Compound	Symmetry	System	Method	Remark	low-frequency dielectric constant
hexagonal BaHTeI	No. 186	-	GGA-PBEsol	-	9
rhombohedral Sr2TiPbO6	No. 148	-	GGA-PBEsol	-	77
Na5NpO6	C2/m	+0.75% biaxial strain in the (100) plane	r²SCAN	-	12
CuAgPO3	Pc	-	GGA-PBEsol	doubtful	8